Simulation summary

- Ba4Mg3 [I4/mmm], (101) face, 12.5 Å film: DFT-r2SCAN (remark: doubtful: it includes the strain energy of another functional's geometry) γ_surf 0.53 J/m2
- PtIn5 [P2_1/m], (100) face, 4.2 Å film: DFT-PBEsol γ_surf 0.71 J/m2
- CaSnTeO6 [P312], (11-20) surface, 10.6 Å film: DFT-r2SCAN γ_surf 1.47 J/m2
- Zr2CoSi2 [C2/m], (010) face, 3.8 Å film: PET-OMat-S (machine-learned potential) γ_surf 2.20 J/m2
- CrPtNi3 [C2/m], (100) face, 6.3 Å film: r²SCAN+rVV10 γ_surf 2.60 J/m2
- EuCu2Si2 [I4/mmm], (100) face, 4.0 Å film: PET-OMat-S (machine-learned potential) γ_surf 1.19 J/m2
- MgCdZn2Se4 [Cm], (010) face, 10.3 Å film: r²SCAN+D3(BJ)-ATM (remark: doubtful: it includes the strain energy of another functional's geometry) γ_surf 0.52 J/m2
- Ba3Cu2O5 [Immm], (010) face, 8.1 Å film: BEEF-vdW (remark: doubtful: it includes the strain energy of another functional's geometry) γ_surf 0.58 J/m2
- CoPt5Ni6 [Immm], (001) surface, 16.8 Å film: PET-OMat-S (machine-learned potential) γ_surf 2.03 J/m2
- AgAlTe2 [Pmn2_1], (100) face, 8.8 Å film: DFT-PBEsol γ_surf 0.20 J/m2
- Ga3NAsSb [Imm2], (100) surface, 3.7 Å film: HISS (remark: doubtful: it includes the strain energy of another functional's geometry) γ_surf 0.38 J/m2
- AgCuZn2 [I-4m2], (100) face, 7.4 Å film: DFT-r2SCAN γ_surf 1.25 J/m2